Simulation summary

amorphous InGaZnO4, O atom (bonded to 2 In, 1 Ga and 1 Zn; 3.18 Å from the defect) at an O vacancy (charge +2; the missing O was bonded to 1 In, 1 Ga and 1 Zn; nearest metals In at 2.1 Å, Ga at 2.3 Å, Zn at 2.4 Å, In at 3.0 Å and In at 3.4 Å); HSE06 on r2SCAN geometries (remark: such values missed their lab check; a learned potential made the glass); oxygen-17 quadrupolar coupling C_Q -2.87 MHz